When purple gold (AuAl2) is calculated with PBEsol (remark: doubtful), the D(E) averaged from about 0.4 eV below to about 0.4 eV above EF is 0.337 states/eV per atom.
We ran LDA on rhombohedral indium scandium oxide InSc3O6 (R3) (remark: doubtful) and found that its hole effective mass (harmonic mean over directions) is 2.133 m₀.
We ran PBEsol on tetragonal ordered PbSe0.375S0.125Te0.5 (I4/mmm) (remark: doubtful: the cell and its end members may not have kept one structure) and found that its energy of mixing ΔE_mix (reference states: Pb2SeTe and Pb2STe, both in space group P4/mmm) is -0.598 meV atom⁻¹.
We ran LDA on the (11-20) surface of trigonal C1 Ge2 Si1 (P3m1) (3.5 Å thin film) and found that its surface formation energy is 0.74 J/m².
When a sheet of ZnSnI5Br is calculated with HSE06@PBE (remark: doubtful), the ionization energy is 6.66 eV.
When orthorhombic iron sulfide FeS (Pnma) is calculated with WC, the D(E) averaged from about 0.2 eV below to about 0.2 eV above EF is 0.648 states/eV per atom.
When the (110) surface of Pt2Mo-type MoNi2 (Immm) (8.4 Å thin film) is calculated with MACE-MPA-0 (machine-learned potential), the surface formation energy is 2.31 J/m².
We ran PBE on the (010) surface of FeSb2 (Pnnm) (13.0 Å film) and found that its surface formation energy is 0.92 J/m².
When a sheet of Sn2SeS3 (P-3m1) (1 layer) is calculated with vdW-DF-cx, the calculated lowest direct bandgap is 1.258 eV.
When a sheet of Al4In2Te3Se3 is calculated with r2SCAN+D4 (remark: doubtful), the ionization energy is 5.66 eV.
When the (110) surface of chalcopyrite CdGeAs2 (I-42d) (4.2 Å thin film) is calculated with PBEsol+D3(BJ) (remark: doubtful: it includes the strain energy of another functional's geometry), the surface formation energy is 0.78 J/m².
When tetragonal TiRuNiAl intermetallic (P4mm) is calculated with r²SCAN, the D(E) averaged from about 0.2 eV below to about 0.2 eV above EF is 0.324 states/eV per atom and the Fermi velocity averaged over the Fermi surface is 4.185 10⁵ m/s.
We ran MACE-MPA-0 (machine-learned potential) on the (110) surface of tetragonal La1 N1 O4 (I41/amd) (10.0 Å thin film) and found that its surface formation energy is 0.56 J/m².
We ran PBEsol on a film, in (001) orientation, of nickel silicide NiSi (~9 Å thick, outermost Ni replaced by Pt) and found that its WF is 4.93 eV.
When tetragonal B5 La1 P1 (P4mm) is calculated with revPBE, the D(E) averaged from about 0.2 eV below to about 0.2 eV above EF is 0.275 states/eV per atom.
When monoclinic Hf1 S4 Se4 Sn3 (Pm) is calculated with PBE+D3(BJ), the calculated lowest direct bandgap is 0.771 eV.
When the (110) surface of cubic ordered Mg0.5Cd0.5Ag (Fm-3m) (4.7 Å thin film) is calculated with PBEsol, the surface formation energy is 0.90 J/m².
When a film, in (100) orientation, of gallium antimonide GaSb (slab thickness of about 11 Å) is calculated with LDA, the D(E) averaged from about 0.2 eV below to about 0.2 eV above EF is 0.363 states/eV per atom.
When the (100) surface of orthorhombic aluminum gallium nitride AlGa2N3 (Imm2) (7.9 Å thin film) is calculated with PBE (remark: doubtful: it includes the strain energy of another functional's geometry), the surface formation energy is 2.05 J/m².
When the point defect Al(P)^{0} in tetragonal Al1 O4 P1 (I-4) (48-atom supercell at -1.5% equibiaxial strain parallel to (001), pure elements as reservoirs) is calculated with LDA (remark: doubtful: it includes the strain energy of another functional's geometry), the E_form is 4.64 eV.
We ran PBE on the point defect Zr(Hf) (3-fold site) in epsilon-Hf3N2 (substitution level 1/21) and found that its a-axis lattice constant is 3.220 Å, its unit-cell parameter c is 23.36 Å, its doped-site bond distance d_avg, averaged over the 3 nearest neighbours is 2.319 Å and its ΔV_atom/V_atom is 0.234 %.
When the (101) surface of tetragonal cobalt boride Co2B (I4/mcm) (7.9 Å thin film) is calculated with PBEsol, the total magnetic moment per atom is 0.73 μ_B/atom.
When the (001) surface of tetragonal palladium selenide Pd4Se (P-421c) (11.3 Å thin film) is calculated with r²SCAN, the calculated band gap is 0.00 eV. In experiments on bulk Pd4Se (P-421c), the band gap is 0 eV (a metal, no gap).
When rhombohedral yttrium aluminum nitride Y2AlN3 (R3) is calculated with PBEsol, the a-axis lattice constant is 6.329 Å and the unit-cell parameter c is 15.41 Å.